According to r2SCAN meta-GGA, intermetallic AgZnGa4 (P2/c, #13) has an electron occupation of the 4d subshell per silver atom of 9.7, an occupied Ag 4d band centre relative to E_F of -5.31 eV, an electron occupation of the 3d subshell per zinc atom of 9.9, an occupied Zn 3d band centre relative to E_F of -7.81 eV, an electron occupation of the 4s subshell per gallium atom of 1.2 and an occupied Ga 4s band centre relative to E_F of -5.96 eV.
At the r2SCAN+U level, FeIrO5 (iron iridium oxide) (P-1, #2) shows a ħω_p of 1.98 eV, a r.m.s. Fermi speed of 2.18 ×10⁵ m/s, a ρ_0λ product of 29.7 ×10⁻¹⁶ Ω m², a minimum plasma frequency of 1.46 eV, a maximum plasma energy ħω_p of 2.32 eV and a ρλ along the most favorable axis of 21.7 ×10⁻¹⁶ Ω m².
According to r2SCAN meta-GGA, VCr2Si (vanadium chromium silicide) (Ama2, #40) has a modulus of rigidity of 156 GPa, a Young's modulus of elasticity of 370 GPa, a Poisson coefficient of 0.19, a density ρ of 6.46 g cm⁻³, a bulk modulus of elasticity of 197 GPa and a universal anisotropy index A^U of 0.04.
According to r2SCAN meta-GGA, Nb4VSi3 (niobium vanadium silicide) (I4/mcm, #140) has an average volume per atom of 15.3 Å³/atom.
At the r2SCAN meta-GGA level, intermetallic Y2CoRhGa4 (Amm2, #38) shows a heat of formation of -0.67 eV per atom.
At the r2SCAN meta-GGA level, Na2ZnSiO4 (Pc, #7) shows an electron occupation of the 3d subshell per zinc atom of 9.9, an occupied Zn 3d band centre relative to the VBM of -3.86 eV, an electron occupation of the 3p subshell per silicon atom of 0.9, an occupied Si 3p band centre relative to the VBM of -3.68 eV, an electron occupation of the 2p subshell per oxygen atom of 5.3 and an occupied O 2p band centre relative to the VBM of -2.20 eV.
According to r2SCAN shifted to the HSE06 gap, YAc(BO3)2 (C2/c, #15) has a direct optical absorption onset E_onset at 1 μm⁻¹ of 7.16 eV, a calculated onset energy in excess of the band gap E_g of 0.69 eV, a direct optical absorption onset E_onset at 10 μm⁻¹ of 7.76 eV, an α_direct at λ = 589 nm of 0.00 per μm and a maximum theoretical PV efficiency for a 0.5-micrometer-thick absorber (direct absorption only) of 0.0 %.
According to r2SCAN+U, CaCo(PO4)2 (C2/m, #12) has an elastic constant C44 of 30.5 GPa, an elastic constant C55 of 52.7 GPa, an elastic constant C66 of 36.8 GPa, an elastic constant C15 of -30.9 GPa, an elastic constant C25 of -10.5 GPa and an elastic constant C35 of 2.5 GPa.
At the r2SCAN meta-GGA level, Pd8Au2Sn (C2/m) shows an average net Bader charge per Pd atom of -0.08 e, an average net Bader charge per Au atom of -0.14 e and an average net Bader charge per Sn atom of 0.95 e.
According to r2SCAN shifted to the HSE06 gap, Zn2MnPN4 (I-42m, #121) has a refractive index perpendicular to the c axis at 589 nm of 1.79 and a refractive index for 589 nm light polarised parallel to the c-axis of 2.72.
According to HSE06 hybrid DFT, Ag2Zr(PO4)2 (P-3, #147) has a calculated E_g of 4.77 eV.
At the r2SCAN meta-GGA level, intermetallic Ca2In3Sn3 (Pmmm, #47) shows a real part of the dielectric function at 633 nm of -23 and an ε_2 at 633 nm of 17.
At the r2SCAN meta-GGA level, intermetallic UIr3 (Pm-3m, #221) shows a principal EFG component V_zz at the U site of 0.00 ×10²¹ V/m².
According to r2SCAN meta-GGA, intermetallic Y5MgCu4 (P4/mmm, #123) (remark: metallic, and in good metals electrons carry most of the heat) has a bulk-to-shear modulus ratio of 1.97, a longitudinal speed of sound of 4.42 km s⁻¹, a shear sound velocity of 2.43 km s⁻¹, a mean acoustic wave velocity of 2.71 km s⁻¹, a Debye temperature of 287 K and a lower limit of lattice thermal conductivity of 0.65 W m⁻¹ K⁻¹.
At the r2SCAN+U+rVV10 shifted to the HSE06 gap level, HgNi2I6 (mercury nickel iodide) (P-31m, #162) shows a static refractive index n(0) of 2.45, an electronic contribution to the dielectric constant of 6.00, a n(589 nm) of 2.71, a Δn (long-wavelength limit) of 0.105, a birefringence Δn at 589 nm of 0.139 and a direct optical absorption onset E_onset at 1 μm⁻¹ of 2.41 eV.
According to r2SCAN meta-GGA, intermetallic In5Ga4 (C2/m, #12) has a spectral width of the indefinite-permittivity range of 0.00 eV and an average interband dielectric loss factor ε″ over the 800–2500 nm band of 99.
According to HSE06 hybrid DFT, Cs4YAc3O8 (cesium yttrium actinium oxide) (R-3m, #166) has a calculated E_g of 3.54 eV.
According to r2SCAN meta-GGA, Ca3Rh6Ge5 (calcium rhodium germanide) (Pmmn, #59) has an average volume per atom of 17.9 Å³/atom.
According to r2SCAN+rVV10, Sn3Se3S (P21/m, #11) has an average net Bader charge per Sn atom of 1.09 e, an average net Bader charge per Se atom of -0.76 e and an average net Bader charge per S atom of -1.00 e.
At the r2SCAN+rVV10 level, Sr3Ag2As4 (C2/m) shows a worst-axis ρ_0λ of 616 ×10⁻¹⁶ Ω m².
According to HSE06 hybrid DFT, K3La2SmS6 (C2/m) (remark: 4f levels left out) has a calculated direct band gap of 3.60 eV.
According to r2SCAN+rVV10, Sr(SH)2·2H2O (C2/m) has an O quadrupolar coupling constant C_Q (absolute value) of 8.95 MHz, a highest nuclear quadrupole resonance frequency of oxygen of 2.47 MHz, a principal EFG component V_zz at the S site of 18.1 ×10²¹ V/m², a sulfur electric field gradient (EFG) asymmetry parameter of 0.03, a S quadrupolar coupling constant C_Q (absolute value) of 30.4 MHz and a highest nuclear quadrupole resonance frequency of sulfur of 15.2 MHz.
At the r2SCAN meta-GGA level, Na2CdAcF8 (Pmmm) shows a density of states at the Fermi energy including spin-orbit interaction of 0.25 per eV per atom.
According to HSE06 hybrid DFT, intermetallic Fe3Pd2Pt (Cmmm, #65) has a calculated E_g of 0.00 eV.
According to r2SCAN+rVV10, Au2GeTe3 (Cmc21, #36) has a Ge–Te nearest-neighbor distance of 2.60 Å and an Au–Te nearest-neighbor distance of 2.69 Å.
At the r2SCAN meta-GGA level, HfNbP (hafnium niobium phosphide) (Pnma, #62) shows a worst-axis ρ_0λ of 23.8 ×10⁻¹⁶ Ω m².
At the r2SCAN meta-GGA level, Ba3In4Al2 (C2/m) shows an Im ε_inter at ħω = 3 eV of 11 and an Im ε_inter at ħω = 5 eV of 6.0.
At the r2SCAN meta-GGA level, Ca3Mn4Si4 (I-43m) shows a largest sphere-integrated spin magnetic moment of 3.31 Bohr magnetons and an energy of the lowest competing magnetic order relative to the lowest altermagnetic order of -35 meV per magnetic atom.
At the r2SCAN meta-GGA level, Ba2Mg2Zn15 (R-3m) shows a heat of formation of -0.16 eV per atom.
At the r2SCAN+rVV10 level, AuI3 (gold iodide) (P-1, #2) shows a heat of formation of -0.04 eV per atom.
According to r2SCAN meta-GGA, CaRh4As12 (calcium rhodium arsenide) (Im-3, #204) has a principal EFG component V_zz at the Ca site of 0.00 ×10²¹ V/m², a principal EFG component V_zz at the Rh site of -1.01 ×10²¹ V/m², a rhodium electric field gradient (EFG) asymmetry parameter of 0.00, a principal EFG component V_zz at the As site of -11.7 ×10²¹ V/m², an arsenic electric field gradient (EFG) asymmetry parameter of 0.39 and an As quadrupolar coupling constant C_Q (absolute value) of 87.7 MHz.
At the r2SCAN meta-GGA level, YNi2RhGa4 (R-3m) shows an Im ε_inter at ħω = 0.5 eV of 52, an Im ε_inter at ħω = 0.75 eV of 58, an Im ε_inter at ħω = 1 eV of 34, an Im ε_inter at ħω = 1.25 eV of 25, an Im ε_inter at ħω = 1.5 eV of 19 and an Im ε_inter at ħω = 2 eV of 15.